Calculated properties

| Crystal | System | Functional | r_Cu–O (breaking bond) [Å] | MBO(Cu–O) for the breaking bond | r_Al–Cl (breaking bond) [Å] | MBO(Al–Cl) for the breaking bond | Forming Cu–Cl bond length [Å] | Mayer bond order of the forming Cu-Cl bond |
|---|---|---|---|---|---|---|---|---|
| transition state of the gas-phase ligand exchange Cu(P(CH3)3)(acac) + AlCl3 → Cu(P(CH3)3)Cl + Al(acac)Cl2 | singlet path; acac: acetylacetonate | ωB97X-D3(BJ) | 2.09 | 0.25 | 2.24 | 0.75 | 2.27 | 0.55 |